First-principles data

(110)-oriented Ti2WRh surface (space group P4/mmm), 4.4 Å thick layer by PET-OMat-S (machine-learned potential) → surface energy 2.19 J/m²
CoTeBr (space group Pmmn), neutral Br(Te), 24-atom host supercell by rVV10 → mean outward shift of the defect site's first shell of neighbours -0.005 Å, largest shift of a host atom 0.107 Å
RuCo5 (space group P-3m1) by r²SCAN+rVV10 → density of states within about 0.4 eV of the Fermi level 0.859 states/eV per atom, spin polarisation near the Fermi level -51.82 %, largest spin moment on one atom 1.909 μB
hcp Al (space group P63/mmc), Ga substituting for Al, 1 in 48 by PET-MAD-S 1.6 (machine-learned potential) → substitution energy 0.20 eV
IrCo2 (space group P-6m2) by r2SCAN (remark: not the ground state) → net magnetic moment 1.44 μB per atom
Ti2Pd3Te8Se2 (space group P3m1), neutral Ti-on-Pd antisite (site 3 of 3), 45-atom cell, from the pure elements by MACE-MPA-0 (machine-learned potential) (remark: doubtful: it includes the strain energy of another functional's geometry) → formation energy -0.60 eV
B20 cobalt monosilicide, Ni(Si), site fraction 1/16 by LDA → computed gap between filled and empty levels 0.000 eV
Ba4SrAu (space group P21/m), Ga(Au), site fraction 1/4 by PBEsol (remark: doubtful: the moment doesn't fit the electron count, so bands are partly filled on this k-mesh) → computed gap between filled and empty levels 0.000 eV
(11-20)-oriented Y4SnC2Bi surface (space group P-6m2), 5.4 Å thick layer by PBEsol → surface energy 1.37 J/m²
Sc2CoSi2 (space group P4/mbm), neutral Co(Si), pure-element reservoirs, 30-atom supercell by PBEsol → formation energy 2.19 eV
BiGaO3 (space group Pmc21), Sn(Bi), site fraction 1/6 by DD-RSH-CAM → computed gap between filled and empty levels 1.948 eV, net spin moment of the cell 1 μB, largest spin moment on one atom 0.188 μB
CrZn6 (space group I4/mmm), In substituting for Zn (site 1 of 2), 1 in 24 by SevenNet-0 (machine-learned potential) → substitution energy 0.27 eV
Y3RhPd2InSn2 (space group Amm2) by r2SCAN → density of states within about 0.2 eV of the Fermi level 0.478 states/eV per atom
CuGa2Te4 (space group P-42m), Sb(Te), site fraction 1/16 by PBEsol → substitution energy 0.66 eV
Mo2Ru3Ni (space group P-6m2) by PBEsol → elastic constant C13 186.5 GPa, elastic constant C33 504.4 GPa, elastic constant C44 111.7 GPa, largest spin moment on one atom 0.133 μB, Poisson's ratio (Hill average) 0.318, longitudinal speed of sound in a polycrystal 6.272 km/s
IrAu2Zn5 (space group I4/mmm) by HSE06 (remark: doubtful: it includes the strain energy of another functional's geometry) → formation energy -0.25 eV per atom
(100)-oriented Ba2TaS2Se2 surface (space group I4/mmm), 4.8 Å thick layer by rev-vdW-DF2 → density of states within about 0.2 eV of the Fermi level 0.698 states/eV per atom
Mg4AlNbO8 (space group F-43m), neutral Nb vacancy, 56-atom cell, from the pure elements by MACE-MPA-0 (machine-learned potential) → formation energy 15.64 eV
(110)-oriented Nb3Au surface (space group P4/mmm), 7.1 Å thick layer by r²SCAN+SOC → computed band gap 0.00 eV [experiment: bulk Nb3Au (A15, Pm-3n): band gap = 0 eV (a metal, no gap)]
CoNiSi (space group Pnma), Mg(Si), site fraction 1/8 by r2SCAN (remark: doubtful: it includes the strain energy of another functional's geometry) → substitution energy 0.89 eV
Ba5Sr4 (space group I4/mmm), neutral v(Sr), 27-atom host supercell by HSE06 → density of states within about 0.4 eV of the Fermi level 1.258 states/eV per atom
TaMnNi6 (space group P4/mmm) by r2SCAN → net magnetic moment 0.60 μB per atom
Ca6SeTe4S (space group C2/m) by r2SCAN → volume 29.9 Å³ per atom
(001)-oriented IrNi2 surface (space group I4/mmm), 5.1 Å thick layer by r²SCAN+rVV10 → work function 4.95 eV
Ca6AuAg (space group I4/mmm) by HSE06 → density of states within about 0.4 eV of the Fermi level 0.732 states/eV per atom
LuPb2 (space group I4/mmm), (101) surface, 3.6 Å film by r²SCAN+rVV10+SOC → surface energy 0.71 J/m²
(10-10)-oriented Ca4RhAu3 surface (space group R-3m), 5.7 Å thick layer by HSE06 (remark: doubtful) → density of states within about 0.2 eV of the Fermi level 0.351 states/eV per atom
Cd4SnS4Se (space group R3m), neutral Cd-on-S antisite (site 1 of 4), 30-atom cell by PBEsol (remark: doubtful: it relaxed to a cell whose proportions differ from the given one's by over 8%) → density of states within about 0.4 eV of the Fermi level 0.208 states/eV per atom
CeRu4P12 (space group Im-3), neutral P vacancy, 34-atom cell, from the pure elements by PBEsol → formation energy 3.78 eV
Ru2Ge3 (space group P-4c2), Tc substituting for Ru (site 1 of 3), 1 in 16 by vdW-DF (remark: doubtful: it includes the strain energy of another functional's geometry) → substitution energy 0.81 eV
(010)-oriented Co2PtNi3 surface (space group Amm2), 6.4 Å thick layer by HSEsol → computed band gap 0.00 eV
(100)-oriented Ba2IrO4 surface (space group I4/mmm), 10.0 Å thick layer by HSE03 → density of states within about 0.2 eV of the Fermi level 0.368 states/eV per atom